First-principles data

crystal & system & functional & remark & specific resistance added to the clean boundary's [fΩ m²] & specific resistance [fΩ m²] & mean electron reflection probability [%] & Landauer conductance per area [×10¹⁵ S/m²] \\
\hline
W at the (221)[1$\bar{1}$0] Σ9 STGB of fcc Rh & dopant on Rh site, 4.62 dopant atoms/nm² & PBEsol + Landauer transport & the same calculation in r2SCAN missed its lab check on pure metals' clean boundaries; may not be converged & 0.214 & 0.622 & 58.2 & 0.9367 \\
H at the Σ7 (111) twist grain boundary in fcc Cu & interstitial, 2.58 solute atoms per nm² & PBEsol + Landauer transport & the same calculation in r2SCAN missed its lab check on pure metals' clean boundaries; the solute changed the boundary's structure; may not be converged & 0.017 & 0.123 & 12.1 & 0.9797 \\
silicon at the (001) twist boundary (Σ5) of fcc aluminum & dopant on Al site, 2.51 dopant atoms/nm² & r2SCAN + Landauer transport & this method missed its lab check on pure metals' clean boundaries; the solute changed the boundary's structure; may not be converged & 0.013 & 0.295 & 30.2 & 1.023 \\
Co solute at the fcc Ir Σ7 (321)[$\bar{1}$11] STGB & dopant on Ir site, 3.62 dopant atoms/nm² & PBEsol + Landauer transport & the same calculation in r2SCAN missed its lab check on pure metals' clean boundaries; what a magnetic solute adds depends strongly on the functional; may not be converged & 0.072 & 0.796 & 61.6 & 0.7744 \\
Ta at the Σ5 (310)[001] symmetric tilt grain boundary in bcc W & substituting for W, 6.3 solute atoms per nm² & LAK + Landauer transport & the same calculation in r2SCAN missed its lab check on pure metals' clean boundaries; may not be converged & 0.36 & 1.65 & 55.8 & 0.3385 \\